[hybrid DFT (HSE06)] Ba4SrSn5O15(100) slab (space group P4/mmm, #123), Ba4SrO5 termination above Sn5O10, from the bulk band edges: VBM depth below vacuum = 4.85 eV
[DFT (r2SCAN)] Ru2AlSn(111) slab (space group Fm-3m, #225), half a plane of Ru termination above Sn: work function Φ = 4.60 eV
[r²SCAN+rVV10] C18H10Cl8CuF4N2S2(10-1) slab (space group P-1, #2), H termination above Cl, from the bulk band edges: E_vac − E_CBM = 4.14 eV
[r²SCAN with HSE06 band edges] CuAl3P2Se2 (space group P-4m2), Si on Al's site, site 1d at 0 0 0.5, in the growth that favours it most (remark: further charges may be stable): energy of formation for net charge +1 with the electron chemical potential at the VBM = -0.20 eV, energy of formation for net charge -1 with the electron chemical potential at the VBM = 3.42 eV
[DFT (r2SCAN)] cubic RbCdF3(110) slab, half a plane of F termination above RbCdF, from the bulk band edges: E_vac − E_CBM = 3.56 eV
[DFT (r2SCAN)] zircon GdVO4(100) slab, O termination above GdVO2: Gd magnetic moment (topmost sites, within atomic spheres) = 6.86 μ_B
[DFT (r2SCAN)] FeSi-type CrSi, dilute Sb impurity (remark: it replaces Si): enthalpy of solution at saturation = 1.61 eV, relaxation volume ΔV_rel = 10.6 Å³ per solute atom
[hybrid DFT (HSE06)] Cd5SeS4(11-20) slab (space group R3m, #160), Cd5SeS4 termination above Cd5SeS4, from the bulk band edges: VBM depth below vacuum = 6.31 eV
[DFT (r2SCAN)] HoPd2Sn (space group Fm-3m), (100) surface, ending in half a plane of Pd over HoSn: outward displacement of the outermost Pd atoms relative to the slab centre = -0.34 Å
[r²SCAN with HSE06 band edges] CuZn3InS5 (space group P1), In vacancy, site 1a at 0.5 0.06 0.8, in the growth that favours it most (remark: further charges may be stable): energy of formation for net charge +1 with the electron chemical potential at the VBM = 2.40 eV, energy of formation for net charge 0 with the electron chemical potential at the VBM = 3.19 eV, energy of formation for net charge -1 with the electron chemical potential at the VBM = 3.46 eV, energy of formation for net charge -2 with the electron chemical potential at the VBM = 3.94 eV, energy of formation for net charge -3 with the electron chemical potential at the VBM = 5.63 eV
[DFT (r2SCAN)] BaSr2AlO4F(100) slab (space group I4/mcm, #140), Sr termination above 2 O: scalar surface stress ½ Tr f (positive if tensile) = 0.4 N/m
[DFT (r2SCAN)] SrFe2OS2(011) slab (space group Pmmn, #59), FeS2 termination above Sr, from the bulk band edges: E_vac − E_CBM = 3.51 eV
[hybrid DFT (HSE06)] Sr2GaSiP (space group P2_1/m, #11), Ga-site Mg: charge-state transition level (0/−) referenced to the VBM = 0.00 eV, charge-state transition level (0/−) under the CBM = 0.44 eV
[hybrid DFT (HSE06)] BaZnP2O7 (space group P-1, #2), native Ba interstitial (remark: further charges may be stable): charge-state transition level (2+/+) referenced to the VBM = 3.44 eV, charge-state transition level (2+/+) under the CBM = 3.07 eV, charge-state transition level (+/0) referenced to the VBM = 4.45 eV, charge-state transition level (+/0) under the CBM = 2.06 eV
[r²SCAN+rVV10 with HSE06 band edges] In2MoO4(TeO3)2 (space group P2_1/c, #14), O-site F, 4e Wyckoff site, (x, y, z) = (0.08, 0.05, 0.33): number of unpaired electrons (q = +1) = 0.00, number of unpaired electrons (q = 0) = 1, number of unpaired electrons (q = -1) = 0.00
[r²SCAN+U] SnV3O9 (space group Cc, #9): formation energy = -2.22 eV per atom
[DFT (r2SCAN)] MoSi2-type Zr2Cu, dilute Ge impurity (remark: it replaces Cu): enthalpy of solution at saturation = 1.07 eV, relaxation volume ΔV_rel = 4.7 Å³ per solute atom
[DD-RSH-CAM] YAl3N4 (space group Cm, #8), Y-site Mg: charge-state transition level (+/0) referenced to the VBM = 1.06 eV, charge-state transition level (+/0) under the CBM = 3.23 eV, charge-state transition level (0/−) referenced to the VBM = 1.49 eV, charge-state transition level (0/−) under the CBM = 2.80 eV
[r²SCAN+U] Ba3NiSb2O9(10-11) slab (space group P6_3/mmc, #194), half a plane of Ni termination above Ba2O5 and, on the other side, BaO termination above half a plane of Ni and BaO: mean surface excess energy per unit area = 0.98 J/m^2, occupied surface-state energy relative to the VBM = 0.76 eV, E_CBM − E_SS (lowest unoccupied surface state) = 1.12 eV, average isotropic surface stress (positive = tensile) = 0.2 N/m
[hybrid DFT (HSE06)] LaY2ScSe6(01-12) slab (space group R3, #146), 2 Se termination above La, from the bulk band edges: E_vac − E_CBM = 3.01 eV
[DFT (r2SCAN)] HfTi6Sn4(01-12) slab (space group R-3m, #166), Sn termination above 2 Ti: outward displacement of the outermost Sn atoms relative to the slab centre = -0.01 Å
[DFT (r2SCAN)] VW2Mo5(101) slab (space group I4/mmm, #139), VWMo2 termination above WMo3: work function Φ = 4.64 eV
[DFT (r2SCAN)] Li2BaMg2Si2 (space group R-3m), (01-12) surface, ending in half a plane of Ba over Li: surface energy σ = 0.71 J/m^2
[r²SCAN with HSE06 band edges] Hf2ON2 (space group I4/mmm, #139), N-site vacancy (remark: further charges may be stable): number of unpaired electrons (q = +3) = 0.00, number of unpaired electrons (q = +2) = 1, number of unpaired electrons (q = +1) = 0.00
[DFT (r2SCAN)] EuMo6S8 (space group P-1), (001) surface, ending in half a plane of Eu over S: outward displacement of the outermost Eu atoms relative to the slab centre = -1.25 Å
[r²SCAN+rVV10] As2Se2S (space group R-3m), (10-17) surface, ending in Se over As: theoretical band gap at the surface = 0.61 eV
[hybrid DFT (HSE06)] ZnInGaSe4(100) slab (space group I-4, #82), 2 Se termination above ZnInGa, from the bulk band edges: E_vac − E_CBM = 4.69 eV
[DFT (r2SCAN)] CuAuAl4(100) slab (space group P4/mmm, #123), half a plane of CuAl2 termination above AuAl2: work function Φ = 4.39 eV
[hybrid DFT (HSE06)] Ag3TaS4 (space group P-43m, #215), Ta-site W: charge-state transition level (+/0) referenced to the VBM = 1.15 eV, charge-state transition level (+/0) under the CBM = 1.63 eV, charge-state transition level (0/−) referenced to the VBM = 2.45 eV, charge-state transition level (0/−) under the CBM = 0.33 eV
[hybrid DFT (HSE06)] Cu2GaAlTe4(001) slab (space group I-4, #82), Ga (out of CuGa) termination above 2 Te, from the bulk band edges: VBM depth below vacuum = 5.05 eV
[DFT (r2SCAN)] Sc3S4 (space group C2/m, #12), dilute S-site C (remark: with a chemical potential of -2.29 eV for the replaced atom): solution energy relative to the elemental solute = 1.02 eV
[DFT (r2SCAN)] La2Pd3ZnSn4(100) slab (space group P-4m2, #115), LaPd2Sn2 termination above LaPdZnSn2 and, on the other side, LaPdZnSn2 termination above LaPd2Sn2: mean surface excess energy per unit area = 1.03 J/m^2, average isotropic surface stress (positive = tensile) = 2.0 N/m